DFT results

With DFT-LDA, we obtain for InNaO$_{2}$ (I$\bar{4}$2d, no. 122) (remark: doubtful: it includes the strain energy of another functional's geometry) an E$_{f}$ of -1.78 eV atom⁻¹.
With GGA-PBEsol, we obtain for AgCuPbTe$_{4}$Zn (I$\bar{4}$, no. 82) an E$_{f}$ of -0.11 eV atom⁻¹.
With WC, we obtain for AuCuMgZn (F$\bar{4}$3m, no. 216) an E$_{f}$ of -0.23 eV atom⁻¹.
With PET-OMat-S+D3(BJ) (machine-learned potential), we obtain for AlLiS$_{2}$ (P3m1, no. 156) an E$_{f}$ of -1.33 eV atom⁻¹.
With RPA@r2SCAN, we obtain for AuInTi (F$\bar{4}$3m, no. 216) an E$_{f}$ of -0.30 eV atom⁻¹.
Calculations on MgTe$_{4}$Tl$_{2}$ (R$\bar{3}$m, no. 166) with r2SCAN meta-GGA (remark: doubtful: it includes the strain energy of another functional's geometry) yield an E$_{f}$ of -0.38 eV atom⁻¹.
With PET-OMAD-S+D3(BJ) (machine-learned potential), we obtain for GaHfLiPd (F$\bar{4}$3m, no. 216) an E$_{f}$ of -0.64 eV atom⁻¹.
Calculations on MnPbSeTe (Pmn2$_{1}$, no. 31) with DFT-LDA (remark: not the ground state) yield an E$_{f}$ of -0.06 eV atom⁻¹.
With TM, we obtain for BaLi$_{2}$Ni$_{3}$ (P6/mmm, no. 191) an E$_{f}$ of 0.16 eV atom⁻¹.
Calculations on ordered Ta$_{0.625}$Nb$_{0.375}$ (P4/mmm, no. 123) with WC (remark: doubtful: it includes the strain energy of another functional's geometry) yield an E$_{f}$ of 0.00 eV atom⁻¹.
With r2SCAN+SOC, we obtain for LaPt$_{2}$Sn$_{2}$ (I4/mmm, no. 139) (remark: doubtful: it includes the strain energy of another functional's geometry) an E$_{f}$ of -0.89 eV atom⁻¹.
Calculations on Ba$_{2}$Pt$_{3}$ (R$\bar{3}$m, no. 166) with GGA-PBEsol yield an E$_{f}$ of -0.61 eV atom⁻¹.